WSeTe, neutral Se-on-Te antisite in a sheet, 36-atom cell, from the pure elements by PET-MAD-S 1.6 (machine-learned potential) → formation energy E_f -0.82 eV
Fe2Co (Fmmm), (010) surface, 7.9 Å film by DFT (PBEsol) → mean nearest-neighbor separation 2.389 angstrom, film thickness (nucleus to nucleus) 5.984 angstrom, smallest interatomic separation 2.339 angstrom
SnHfSr2O6 (I4/m), Al substituting for Sn, substituted fraction x = 1/4 by DFT (PBE) (remark: doubtful: it includes the strain energy of another functional's geometry) → ΔE_sub -1.18 eV
paraelectric caesium dihydrogen phosphate by DFT (PBEsol) → enthalpy of formation -1.93 eV/atom [experiment: formation enthalpy -374 kcal/mol (298 K)]
ScGe2SbSe5 (P3m1), free-standing 2D crystal, 1 monolayer by rev-vdW-DF2 (remark: doubtful) → valence band maximum below the vacuum level 5.11 eV
Tl3Br2I (P-6m2) by PET-MAD-S 1.6 (machine-learned potential) → bulk elastic modulus 17 GPa
Ga3Pt2 (P-3m1), neutral Ga vacancy (6-fold site), cell size N_atoms = 30 by DFT (r2SCAN) → DOS within ~0.4 eV of EF 0.226 states/eV per atom
β-gallium monosulfide, free-standing 2D crystal, N = 2 layers by PET-MAD-S 1.6+D3(BJ) (machine-learned potential) → cleavage energy 0.31 J m⁻²
HfZrTi2O8 (I-4m2) by PET-OMat-S (machine-learned potential) → cell volume per atom 12.5 Å3/atom
ZrTiS2Se2 (P3m1), under -3% of biaxial strain in the (0001) plane by GFN1-xTB (tight binding) (remark: doubtful: it relaxed to a cell whose proportions differ from the given one's by over 8%) → theoretical gap between the highest occupied and lowest unoccupied levels 0.035 eV
1T-stannic sulfide, free-standing 2D crystal, N = 2 layers by DFT-LDA → electron affinity (EA) 5.40 eV [experiment: SnS2 (P-3m1): electron affinity 4.2 eV]
NbTi4N5 (001) surface (Immm), 7.5 Å thick film by DFT (PBEsol) → DOS within ~0.2 eV of EF 0.575 states/eV per atom
Si3CGe2 (P3m1), Sb substituting for Si (site 5 of 6), 16.7% Sb by DFT (r2SCAN) (remark: doubtful) → lattice parameter c 18.36 angstrom
WMoTe4 (C2/m), sheet, 2 layers by DFT (PBEsol) → valence band maximum below the vacuum level 4.70 eV
Nb4C5 (I4/m) by PET-OMat-S (machine-learned potential) → enthalpy of formation -0.05 eV/atom
PdFeSi4 (R-3m) by DFT-LDA → DOS within ~0.4 eV of EF 0.368 states/eV per atom
SnGeSe2 (Pmc21), free-standing 2D crystal, 1 monolayer by HSEsol (remark: doubtful) → electron affinity (EA) 3.67 eV
Ga2InAs2Sb (11-20) surface (P3m1), 6.4 Å thick film by r2SCAN+D3(BJ) → electron affinity (EA) 4.57 eV
CuO (copper monoxide) (P42/mmc), Cl substituting for O, 25% Cl doping, +1% biaxial strain in the (001) plane by DFT (PBE) → DOS within ~0.4 eV of EF 0.617 states/eV per atom
Cd, (001) film, about 11 Å thick, with Mn for the outermost Cd by vdW-DF2 → DOS within ~0.2 eV of EF 0.830 states/eV per atom, spin polarisation near the Fermi level -56.96 %, highest spin moment of any atom 4.191 Bohr magnetons
V2NbTaTi2N6 (C2) by DFT (r2SCAN) → volumetric mass density 7.927 g/cm3, mean nearest-neighbor separation 2.086 angstrom, cell parameter a 5.232 angstrom, unit-cell parameter b 9.051 angstrom, lattice parameter c 5.211 angstrom, lattice angle β of the conventional cell 109.4 °
Ni2Pt (001) surface (Immm), 7.7 Å thick film by DFT (PBE) (remark: doubtful: it includes the strain energy of another functional's geometry) → surface energy 2.43 J m⁻²
MoSeTe (P-6m2), neutral Se-on-Mo antisite defect (next to 6 Te), cell size N_atoms = 24 by HSEsol → theoretical gap between the highest occupied and lowest unoccupied levels 0.000 eV
zinc-blende boron monophosphide (110) surface (F-43m), 11.3 Å thick film by PBEsol+D3(BJ) → surface energy 2.68 J m⁻²